DFT results

orthorhombic AgZnGaTe3 in C2221; r2SCAN meta-GGA; formation energy from the elements -0.41 eV/atom
Y2AuSn in Amm2; r²SCAN, from the optical spectrum; intraband plasma energy ħω_p 2.84 eV
orthorhombic Er2Pd3Ga5 in Cmc21; r2SCAN meta-GGA (remark: 4f moments left out); magnetic moment per atom 0.00 μB per atom
CaMoO3 in Pnma; r²SCAN+U; G-modulus 86 GPa; Young's modulus 222 GPa